First-principles data

| compound | case | method | remark | result |
|---|---|---|---|---|
| H2S adsorbed on hydroxylated bixbyite Y2O3(111), with 3.1 bridging OH per nm² | coverage 0.52 per nm², intact | RPA@PBEsol//r2SCAN+rVV10 | not checked against measurements; at best metastable, as a reacted form is lower in r2SCAN+rVV10 | energy of adsorption, negative when adsorption is favorable -0.43 eV |
| CHNH* → CH* + NH* on the Si-terminated ZrSi2(021) surface (c < a < b) | - | harmonic transition-state theory on optB88-vdW//rev-vdW-DF2 | the same calculation in rev-vdW-DF2 missed its lab check on barriers | log10(k1/s⁻¹), forward step, T = 200 °C 5.2; log10(k1/s⁻¹), forward step, T = 300 °C 6.6; log10(k1/s⁻¹), forward step, T = 400 °C 7.5; log10(k_rev/s⁻¹) at 300 °C, per site at unit coverages -5.0 |
| 5-layer stack of BN in Ab Bc Ab Ba Ab stacking | sites lettered from the bottom, anions in capitals | rev-vdW-DF2 with spin-orbit coupling | not checked against measurements | computed Eg 4.26 eV |
| isolated system of two neutral nitrogen atoms | lowest electronic state found, classical scattering by the repulsive part of the potential, by centre-of-mass energy | scalar-relativistic PBE0 | not checked against measurements | MTCS at 100 eV 1.10 Å²; MTCS at 300 eV 0.628 Å²; MTCS at 1000 eV 0.235 Å²; MTCS at 3000 eV 0.0775 Å² |
| pristine Ru(0001) against a methylated amorphous SiO2 model of SiOCH bearing 2.8 Si-CH3 and 1.4 OH groups per nm² | initial uptake of tricarbonyl(trimethylenemethane)ruthenium after the inhibitor trimethoxy(propyl)silane (100 Pa; a full layer wherever it stays), precursor at 10 Pa | transition-state theory on r2SCAN+rVV10 (no better than guessing on published processes) | this method missed its lab check on sticking probabilities; first steps on ideal surfaces, not a film's selectivity; one patch of a glass that a learned potential made; the slab may have a lower form; this approach missed its lab check on selectivity; uptake on Ru(0001) may be too high; uptake on SiOCH may be too low | log10 of the Ru(0001)/SiOCH uptake rate ratio at 150 °C 4.6 |
| cubic zinc-blende Al0.75Sc0.25N with 8.33% of the cations substituted by Y | stress-free, one quasi-random Al32Sc12Y4N48 cell | HSE06 on r2SCAN+rVV10 geometries | this method missed its lab check | computed Eg (counting any defect levels) 3.82 eV |
| bare Cu(111) | reaction [C4H9S]* + Ru(EtCp)2 → EtCp* + [C4H9S]Ru(EtCp) (Ru(EtCp)2 = bis(ethylcyclopentadienyl)ruthenium) at a full inhibitor layer of butanethiol (bound by BuSH → C4H9S* + ½ H2; 6.1 per nm²), less one molecule per cell,, 1.48 nm² cell | optB88-vdW//r2SCAN+rVV10 | not checked against measurements | ΔE, separated reactants → separated products 2.68 eV |
| (0001) face of bare cobalt | ordered monolayer of the phosphonic acid C12H27O3P (R-PO(OH)2 → RPO3H* + ½ H2, R = dodecyl), 3.17 molecules per nm², 1 per cell | rev-vdW-DF2 | this kind of calculation missed its lab check; such tilts were far too large | chain tilt angle from the surface normal 57 deg |